We ran PBEsol on Hf2NbVO8 in Cmm2, No. 35 (-3% uniaxial strain along [100], other dimensions held) (remark: doubtful) and found that its near-Fermi-level density of states (DOS, window half-width ≈ 0.4 eV) is 0.313 states/eV per atom and its degree of spin polarisation around EF is 93.76 %.

We ran MACE-MPA-0 (machine-learned potential) on NbCo2Al in P4/mmm, No. 123 and found that its Hill-averaged shear modulus GH is 87.23 GPa, its isotropic Young's modulus in the Voigt–Reuss–Hill (VRH) scheme is 228.8 GPa, its elastic stiffness coefficient c11 is 299.1 GPa, its elastic stiffness coefficient c12 is 116.7 GPa, its elastic stiffness coefficient c13 is 164.4 GPa and its elastic stiffness coefficient c33 is 350.1 GPa.